Calculated properties

[transition-state theory on optB88-vdW//r²SCAN+rVV10] bare rhodium(111), MoO2Cl2 adsorbed on a full inhibitor layer of butanethiol (bound by BuSH → C4H9S* + ½ H2; 7.0 per nm²), less one molecule per cell,, 0.99 nm² supercell (remark: not checked against measurements; its electronic state is in doubt; r2SCAN+rVV10's magnetism here may be an artefact; the reference layer relaxed to a lower form; with estimated vibrations): Arrhenius E_a for molecular desorption at 400 °C = 0.67 eV, log10 k_des (k_des in s⁻¹) for desorption of the intact molecule at 250 °C = 10.0, log10 k_des (k_des in s⁻¹) for desorption of the intact molecule at 400 °C = 11.4, log10 k_des (k_des in s⁻¹) for desorption of the intact molecule at 550 °C = 12.3
[transition-state theory on optB88-vdW//r²SCAN+rVV10] (101) face of α-cristobalite (SiO2) bearing 4.9 single silanol groups per square nanometer, bis(cyclopentadienyl)ruthenium adsorbed, 1.63 nm² periodic slab, gas held at 10 Pa (remark: not checked against measurements): log₁₀ of the equilibrium fractional surface coverage of the undissociated molecule at 250 °C, reactions excluded = -4.6